Simulation summary

When substitutional Na on the Pt site (site 3 of 3) in AlPt3 in P4/mbm, #127 (1 in 24) is calculated with r²SCAN+D3(BJ), the electronic DOS in a window of about ±0.4 eV centered on the Fermi energy is 0.456 states/eV per atom.
We ran DFT-PBEsol on SnHf4C2As in P-6m2, #187 and found that its electronic DOS in a window of about ±0.4 eV centered on the Fermi energy is 0.340 states/eV per atom.
When substitutional Cl on the Se site (site 1 of 2) in Pb7S2Se3Te2 in P-1, #2 (1 in 6) is calculated with r²SCAN+rVV10, the ΔE_sub is -0.24 eV.
When the (11-20) facet of MoGeO2 in R-3m, #166 (8.4 Å film) is calculated with DFT-r2SCAN, the γ_surf is 1.04 J/m^2.